{"formula": "Ba5PtSe4", "sg": "I4/mmm", "xc": "r2SCAN + SOC", "remark": "The undoped crystal's own electrons and holes change the coefficient by 10 μV/K or more up to 10¹⁸ per cm³ at 900 K, and the second set's often at heavier doping and lower temperature too. Those values hang on the gap, and on giving electrons and holes the same relaxation time. r2SCAN usually makes a gap too narrow. HSE06 gives these bands a gap of 1.75 eV", "σ/τ at zero doping and T = 900 K [×10¹⁸ per Ω m s]": 0.0028}
{"formula": "SrGe₂ (strontium digermanide)", "sg": "No. 164", "xc": "r2SCAN + SOC", "remark": "The undoped crystal's own electrons and holes change the coefficient by 10 μV/K or more up to 10²⁰ per cm³ at 300 K, up to 10²⁰ at 600 K and up to 10²⁰ at 900 K, and the second set's often at heavier doping and lower temperature too. Those values, of which some even have their sign reversed, hang on the overlap, and on giving electrons and holes the same relaxation time. r2SCAN can close a real gap. HSE06 gives these bands no gap", "undoped electrical conductivity over relaxation time along the a axis at 300 K [×10¹⁸ per Ω m s]": 66, "undoped electrical conductivity over relaxation time along the a axis at 600 K [×10¹⁸ per Ω m s]": 70, "undoped electrical conductivity over relaxation time along the a axis at 900 K [×10¹⁸ per Ω m s]": 77, "intrinsic electrical conductivity in the c direction divided by the relaxation time at 300 K [×10¹⁸ per Ω m s]": 22, "intrinsic electrical conductivity in the c direction divided by the relaxation time at 600 K [×10¹⁸ per Ω m s]": 24, "intrinsic electrical conductivity in the c direction divided by the relaxation time at 900 K [×10¹⁸ per Ω m s]": 28}